Simulation summary

Within SevenNet-l3i5 (machine-learned potential), a neutral Na-on-Ce antisite (Na_Ce) in cubic AsBaCeNaO6 (No. 216) (40-atom supercell, referenced to the pure elements) is found to have a ΔEf of 9.05 eV.
A neutral Mo vacancy in TaMoSe4 (P-6m2) (24-atom cell, from the pure elements) was studied in PET-OMAD-S (machine-learned potential) (remark: doubtful: it includes the strain energy of another functional's geometry), where its ΔEf equals 5.08 eV.
Within DFT (LDA), a neutral missing Ta atom (v_Ta) in monoclinic LaO4Ta (No. 14) (24-atom supercell, referenced to the pure elements) (remark: doubtful: it includes the strain energy of another functional's geometry) is found to have a ΔEf of 14.40 eV.
A neutral missing Se atom (v_Se) (site 1 of 4) in rhombohedral cadmium mercury selenide (Cd3HgSe4) (No. 160) (32-atom supercell, referenced to the pure elements) was studied in rev-vdW-DF2 (remark: doubtful: it includes the strain energy of another functional's geometry), where its ΔEf equals 2.18 eV.
A neutral Co-on-Si antisite (next to 3 Co and 1 Ni) in VCoNiSi3 (R3m) (24-atom cell, from the pure elements) was studied in LAK (remark: doubtful: it includes the strain energy of another functional's geometry), where its ΔEf equals 1.94 eV.
Within DFT (r2SCAN), a neutral missing O atom (v_O) (site 2 of 2) in orthorhombic O2Si (No. 70) (Si-rich environment, 36 atoms per supercell) (remark: doubtful: it includes the strain energy of another functional's geometry) is found to have a ΔEf of 1.41 eV.
A neutral Mo vacancy (site 1 of 2) in Mo3CrN4 (P-3m1) (32-atom cell, from the pure elements) was studied in r2SCAN+rVV10 (remark: doubtful: it includes the strain energy of another functional's geometry), where its ΔEf equals 0.86 eV.
Within DFT-PBEsol, a neutral missing Ag atom (v_Ag) in cubic intermetallic Li3Ag (No. 225) (Ag-rich environment, 32 atoms per supercell) is found to have a ΔEf of 0.82 eV.
Within PBE+D3(BJ), a neutral Se vacancy (next to 2 Mo and 1 Ta) in TaWMo2Se8 (Pmm2) (24-atom cell, from the pure elements) is found to have a ΔEf of 2.90 eV.
Within DFT-PBEsol, a neutral Si-on-Mo antisite (Si_Mo) in A15 Mo3Si (No. 223) (Mo-rich environment, 32 atoms per supercell) is found to have a ΔEf of 2.55 eV.
A neutral In-on-Ga antisite (In_Ga) in CuAu-ordered GaInSb2 (No. 115) (32-atom supercell, referenced to the pure elements) was studied in SevenNet-l3i5 (machine-learned potential), where its ΔEf equals 0.05 eV.
A neutral missing S atom (v_S) (next to 3 W) in hexagonal molybdenum tungsten sulfide (MoWS4) (No. 187) (24-atom supercell at -1% equibiaxial strain parallel to (0001), pure elements as reservoirs) was studied in DFT (LDA) (remark: doubtful: it includes the strain energy of another functional's geometry), where its ΔEf equals 3.64 eV.
Within PET-OMat-S (machine-learned potential), a neutral Pb-on-S antisite (Pb_S) in hexagonal tantalum lead sulfide (TaPbS2) (No. 194) (32-atom supercell, referenced to the pure elements) is found to have a ΔEf of 3.51 eV.
Within r2SCAN+D3(BJ), a neutral Ge vacancy in GeSi3 (R-3m) (32-atom cell, Si-rich) (remark: doubtful: it includes the strain energy of another functional's geometry) is found to have a ΔEf of 3.72 eV.
A neutral W vacancy in WMoTe4 (P-6m2) (24-atom cell, from the pure elements) was studied in LAK (remark: doubtful: it includes the strain energy of another functional's geometry), where its ΔEf equals 2.37 eV.
Within DFT-PBE, a neutral Na-on-K antisite in KNaSb2O6 (R3) (40-atom cell, from the pure elements) is found to have a ΔEf of 0.05 eV.
A neutral missing Zn atom (v_Zn) (next to 1 S and 3 Se) in trigonal SSe2Zn3 (No. 156) (24-atom supercell, referenced to the pure elements) was studied in PET-OMat-S+D3(BJ) (machine-learned potential), where its ΔEf equals 3.25 eV.
Within DFT-PBE, neutral Li in an interstitial position (Li_i) in CuAu-ordered AlGaN2 (No. 115) (32-atom supercell, referenced to the pure elements) (remark: doubtful: it includes the strain energy of another functional's geometry) is found to have a ΔEf of 2.62 eV.
Within DFT (r2SCAN), neutral Cu in an interstitial position (Cu_i) in rhombohedral NaSbTe2 (No. 166) (28-atom supercell, referenced to the pure elements) is found to have a ΔEf of 1.38 eV.
A neutral N vacancy in rock-salt HfN (Fm-3m) (32-atom cell, N-rich) was studied in SevenNet-l3i5 (machine-learned potential), where its ΔEf equals 2.93 eV.
Neutral interstitial vanadium in tetragonal GeHf2SiV2 (No. 99) (24-atom supercell, referenced to the pure elements) was studied in DFT (r2SCAN), where its ΔEf equals 5.03 eV.
Within WC, neutral C in an interstitial position (C_i) in rhombohedral AsBrCr (No. 160) (24-atom supercell, referenced to the pure elements) (remark: doubtful: it includes the strain energy of another functional's geometry) is found to have a ΔEf of 1.90 eV.
A neutral missing O atom (v_O) (next to 1 Mo and 1 Ti) in tetragonal barium titanium molybdenum oxide (Ba2TiMoO6) (No. 123) (30-atom supercell, referenced to the pure elements) was studied in DFT-PBEsol, where its ΔEf equals 5.49 eV.
Within DFT-PBEsol, a neutral Re vacancy (site 1 of 2) in HfRe2 (P63/mmc) (36-atom cell, Re-rich) is found to have a ΔEf of 3.31 eV.